With r²SCAN, we obtain for a nearest-neighbor H_i–Mg_Zn pair in monoclinic IGZO (InGaZnO4) in P2/m (Ga and Zn ordered in rows, charge +1) a Bader atomic charge at a single O site (distance to defect centre: 1.1 Å) of -1.35 e, a Bader atomic charge at a single O site (distance to defect centre: 1.8 Å) of -1.35 e, a Bader atomic charge at a single O site (distance to defect centre: 2.6 Å) of -1.38 e, a Bader atomic charge at a single O site (distance to defect centre: 2.7 Å) of -1.38 e, a Bader atomic charge at a single Zn site (distance to defect centre: 2.7 Å) of 1.33 e and a Bader atomic charge at a single Ga site (distance to defect centre: 2.7 Å) of 1.94 e.